We ran LDA on the Zr-Au-Cd compound Zr2Au4Cd3 (space group P-3m1, No. 164) and found that its DOS within ~0.2 eV of EF is 0.441 states/eV per atom.